A gadolinium-on-germanium substitution in ordered Ge₀.₂₅Si₀.₇₅ (space group P4̄m2, no. 115) (chemically ordered alloy) was studied in DD-RSH-CAM, where its distance between Gd and its nearest neighbor Si in the +1 charge state equals 2.72 Å, its off-center distance of the Gd dopant, charge state +1 equals 0.98 Å, its distance between Gd and its nearest neighbor Si in the 0 charge state equals 2.76 Å, its off-center distance of the Gd dopant, charge state 0 equals 0.96 Å, its distance between Gd and its nearest neighbor Si in the -1 charge state equals 2.77 Å and its off-center distance of the Gd dopant, charge state -1 equals 1.00 Å.